Within r2SCAN+U, monoclinic KCoFe(PO4)2 (P21/c, no. 14) is found to have an absolute value of the nuclear quadrupole coupling constant of cobalt of 95.4 MHz, a highest Co NQR frequency of 20.2 MHz, an electric field gradient Vzz at Fe of 3.50 ×10²¹ V/m² and a ηQ(Fe) of 0.57.
Within r²SCAN, BaPtInSn2 (Imm2) is found to have an absolute value of the nuclear quadrupole coupling constant of indium of 299 MHz and a highest In NQR frequency of 49.6 MHz.
Within r²SCAN, Ta2Mn3Si (P63/mmc) is found to have an absolute value of the nuclear quadrupole coupling constant of manganese of 32.8 MHz, a highest Mn NQR frequency of 9.20 MHz, an electric field gradient Vzz at Si of -3.61 ×10²¹ V/m² and a ηQ(Si) of 0.00.
Within r2SCAN+rVV10, orthorhombic C18H12ClCu2N4O2 (Ama2, no. 40) is found to have an absolute value of the nuclear quadrupole coupling constant of chlorine of 9.86 MHz and a highest Cl NQR frequency of 4.95 MHz.